Calculated properties

ωB97M-V//ωB97X-D3(BJ) gives electron-impact ion-pair formation from gas-phase HfCl$_4$(CO) producing HfCl$_4$⁻ and CO⁺ (remark: not checked against measurements) a thermochemical threshold energy at 0 K of 13.27 eV.
r2SCAN-D4//ωB97X-D3(BJ) gives the gas-phase dissociative electron attachment e⁻ + SiH2(NMe2)2 → SiH2(NMe2) + NMe2⁻ (remark: not checked against measurements) a thermochemical threshold energy at 0 K of 3.18 eV.
PBE0-D3(BJ)//ωB97X-D3(BJ) gives the gas-phase electron-impact dissociative ionization e + BH$_3$(OH$_2$) → BH$_2$(OH$_2$)⁺ + H + 2e (remark: not checked against measurements) a thermochemical threshold energy at 0 K of 9.93 eV.
r2SCAN-D4//ωB97X-D3(BJ) gives the gas-phase EI fragmentation pathway Ni(C$_2$H$_4$)(CO) + e⁻ → [Ni(C$_2$H$_4$)]⁺ + CO + 2e⁻ (remark: not checked against measurements) a thermochemical threshold energy at 0 K of 9.52 eV.
ωB97M-V//ωB97X-D3(BJ) predicts that the gas-phase ion-pair formation e⁻ + RuCl(OH) → RuCl⁺ + OH⁻ + e⁻ (remark: not checked against measurements) has a thermochemical threshold energy at 0 K of 10.22 eV.
PBE0-D3(BJ)//ωB97X-D3(BJ) predicts that the gas-phase dissociative ionization e⁻ + IrMeCl3 → IrCl3⁺ + CH3 + 2 e⁻ (remark: not checked against measurements; a ground state's spin is unsure) has a thermochemical threshold energy at 0 K of 11.64 eV.
CCSD(T)//ωB97X-D3(BJ) gives gas-phase dissociative attachment (e + Zn(OH)$_2$ → OH + Zn(OH)⁻) (remark: not checked against measurements) a thermochemical threshold energy at 0 K of 2.78 eV.
B2GP-PLYP-D3(BJ)//ωB97X-D3(BJ) predicts that the gas-phase dissociative electron attachment e⁻ + SiF3(dmp) → SiF2(dmp) + F⁻ (dmp: 3-dimethylaminopropyl) (remark: not checked against measurements) has a thermochemical threshold energy at 0 K of 3.45 eV.